Computed values

Q: What does DFT-r2SCAN give for AuHfN (gold hafnium nitride) (I4/mmm, no. 139)?
A: The states at Fermi level with spin-orbit coupling is 0.20 per eV per atom.

Q: What does DFT-r2SCAN give for Sb-121 Moessbauer spectrometry of AgAu6Sb (silver gold antimonide) (Fmmm, no. 69)?
A: The isomer shift against InSb (Sb) is -3.40 mm/s, the quadrupole coupling (Sb) is 3.44 mm/s, the field gradient Vzz (Sb) is -7.84 ×10²¹ V/m² and the field gradient's asymmetry (Sb) is 0.39.

Q: What does r²SCAN+SOC give for CoSbSe (P2_13, no. 198)?
A: The valence spin splitting is 64 meV and the conduction spin splitting is 5 meV.

Task: estimate the r²SCAN+rVV10 result for KCuSbBr6 (C2, no. 5).
Answer: mean electron mass 7.80 electron masses

Q: What does DFT-r2SCAN give for intermetallic NiPt (C2/m, no. 12)?
A: The states at the Fermi level is 0.97 per eV per atom.

Q: What does DFT-r2SCAN give for intermetallic HfAu2Zn8 (Immm, no. 71)?
A: The resistivity times mean free path along worst axis is 31.2 ×10⁻¹⁶ Ω m².

Task: estimate the DFT-r2SCAN result for Zr2PdPtCu2Al2 (P-4m2).
Answer: unscreened plasma energy of free electrons 3.31 eV, least unscreened plasma energy over polarisations 3.25 eV, lowest plasmon 14.90 eV, sunlight absorbed by an opaque piece 49 %, daylight through a 10 nm film 32 % and width of hyperbolic range 0.00 eV

Task: estimate the r²SCAN+U result for NiGaCrO4 (nickel gallium chromium oxide) (Imma, no. 74).
Answer: elastic constant (C11) 336 GPa, elastic constant (C12) 137 GPa, elastic constant (C13) 169 GPa, elastic constant (C22) 342 GPa, elastic constant (C23) 161 GPa and elastic constant (C33) 309 GPa

Task: estimate the r²SCAN+rVV10 result for NbSe3 (niobium selenide) (Cmcm, no. 63).
Answer: permittivity at 633 nm (ε1) 4.6 and permittivity at 633 nm (ε2) 5.3

Task: estimate the DFT-r2SCAN result for intermetallic ScTi2Cu4 (I4/mmm, no. 139).
Answer: field gradient Vzz (Sc) 0.47 ×10²¹ V/m², field gradient's asymmetry (Sc) 0.00, quadrupole coupling size (Sc) 2.49 MHz, highest NQR line (Sc) 0.533 MHz, field gradient Vzz (Ti) 2.25 ×10²¹ V/m² and field gradient's asymmetry (Ti) 0.00

Q: What does DFT-r2SCAN give for Pd3AuGa4 (R3)?
A: The mean Bader charge (Pd) is -0.51 e, the mean Bader charge (Au) is -0.71 e and the mean Bader charge (Ga) is 0.56 e.

Q: What does DFT-r2SCAN give for Cs2LiIr(CN)6 (Fm-3m)?
A: The electron density of states mass is 8.8 m_e, the effective density of conduction states at 300 K is 6.5e+20 per cm³, the distance to the next conduction band is 0.00 eV, the hole mass is 2.7 m_e, the hole density of states mass is 11 m_e and the effective density of valence states at 300 K is 9.5e+20 per cm³.

Q: What does DFT-r2SCAN give for CsPaN2 (cesium protactinium nitride) (R-3m, no. 166)?
A: The energy of formation is -1.32 eV per atom.

Task: estimate the DFT-r2SCAN result for intermetallic NiCu5Al6 (Cmmm, no. 65).
Answer: volume 12.7 Å³ per atom

Q: What does DFT-r2SCAN give for KLiPa2S5 (I4/mcm)?
A: The nearest neighbours (Li–S) is 2.37 Å, the nearest neighbours (Pa–S) is 2.71 Å and the nearest neighbours (K–S) is 3.41 Å.

Task: estimate the r²SCAN+rVV10 result for K2CuBr4 (potassium copper bromide) (P4/mmm, no. 123).
Answer: elastic constant (C11) 30.5 GPa, elastic constant (C12) 4.3 GPa, elastic constant (C13) 7.4 GPa, elastic constant (C33) 25.5 GPa, elastic constant (C44) 7.3 GPa and elastic constant (C66) 6.2 GPa